PtPd2Ni5Si4 (Pm), Ga substituting for Si (next to 5 Ni, 2 Pd and 2 Pt), 1 in 8 by vdW-DF-cx (remark: doubtful: it includes the strain energy of another functional's geometry) → substitution energy 0.32 eV
Cs2MgBr4 (I4/mmm), (100) surface, 13.4 Å film by PET-MAD-S 1.6 (machine-learned potential) → surface energy 0.21 J/m2
nickel silicide (NiSi), (001)-oriented film, about 11 Å thick, with Hf for the outermost Ni by DFT-r2SCAN → work function 4.31 eV
kesterite-type Cu$_{2}$ZnSnS$_{4}$, point defect Te$_\text{Zn}$, 1 in 4 by r2SCAN+rVV10 (remark: doubtful: it includes the strain energy of another functional's geometry) → substitution energy 3.84 eV